Computed values

r²SCAN run on LiSrAs (Pnma) finished: crystallographic density Dx = 4.04 g/cm3, decomposition energy (negative if stable) = -62 meV/atom, E_coh per atom = 3.29 eV atom⁻¹
r2SCAN+D4 run on La₃GeTe₂ (Immm) finished: crystallographic density Dx = 6.24 g/cm3, decomposition energy (negative if stable) = 14 meV/atom, electronic density of states at the Fermi level N(EF) = 0.37 per eV per atom
r²SCAN run on La₂₃MoO₂₆(O₂)₁₁ (Pm) finished: crystallographic density Dx = 6.08 g/cm3, decomposition energy (negative if stable) = 56 meV/atom, E_coh per atom = 6.32 eV atom⁻¹
r2SCAN+rVV10 run on Tl₃VO₄ (P6₃) finished: crystallographic density Dx = 7.74 g/cm3, decomposition energy (negative if stable) = -33 meV/atom, E_coh per atom = 4.60 eV atom⁻¹